Computed values

GGA-PBEsol predicts that Pb substituting for Na (9-fold site) in hexagonal Na3Sb (P63/mmc) (1 in 18) has an a-axis length of 5.324 angstrom, a c of 9.463 angstrom, a mean distance between the dopant and its 9 nearest neighbours of 3.367 angstrom and a volume change per atom of 0.796 %.
When YIn3 (Pm-3m) is measured, a = 4.594 Å (300 K, X-ray diffraction). r²SCAN gives L12 YIn3 an a-axis length of 4.616 angstrom.
GGA-PBEsol predicts that the (110) surface plane of cubic MgAg2La (Fm-3m) (5.0 Å film) has a surface formation energy of 0.85 J/m^2.
MACE-MPA-0 (machine-learned potential) predicts that the (010) surface of Nb3WSi8 (Immm) (4.1 Å film) has a surface formation energy of 1.92 J/m^2.
MACE-MPA-0 (machine-learned potential) gives monoclinic ordered AlTa0.5Nb0.5O4 (Cm) an enthalpy of formation of -2.81 eV per atom.
MACE-MPA-0+D3(BJ) (machine-learned potential) gives rhombohedral lithium nitrate (R-3c) a V/N of 10.0 Å³ per atom.
PET-MAD-S 1.6 (machine-learned potential) predicts that AlGa3P4 (P-43m) has a longitudinal sound velocity v_l (polycrystalline) of 6.253 km s⁻¹, a v_t (polycrystal) of 3.643 km s⁻¹ and a Debye temperature Θ_D from the average sound velocity of 440.9 K.
Experimentally, CsI (B2 (CsCl type), Pm-3m) has a band gap of 6.4 eV (at zero pressure). rSCAN gives the (110) surface of CsCl-type CsI (Pm-3m) (16.5 Å film) a computed band gap E_g of 3.94 eV.